Calculated properties

Formula  Case  Theory  Remark  ²⁹Si Fermi contact term [MHz]  ²⁹Si anisotropic HFCC A_aniso (A∥ = A_iso + 2A_aniso) [MHz]
silicon  substitutional Ni atom (Ni_Si), charge -2, spin 1, about C3v symmetry, nucleus: Si with 4 Si at 2.36 to 2.37 Å, 3.8 Å from the atom with the most spin, mean of 6 alike  DD-PBE0 on HSE06 geometries  the isotropic part lacks core polarization  -15.2  -1.72